Computed values

Crystal	Space group	Case	Theory	Computed band gap [eV]
La2Zr2O5Te2	I4/mmm	-	N12	0.97
Ba3CaLa2N4	#6	-	vdW-DF2	0.00
Mg2Eu	P63/mmc	-	HSE	0.00
Ag2SrTe2(11-20) slab	#164	9.3 Å slab	HSE	2.00
BaCu3In	#107	-	GGA-PBEsol	0.00
HfO8SiTi2(010) slab	#44	9.7 Å slab	N12-SX	2.77
Cs2Se4SrZn2(010) slab	#12	4.2 Å slab	HSE	2.71
HgSnYb	#186	-	HSEsol	0.00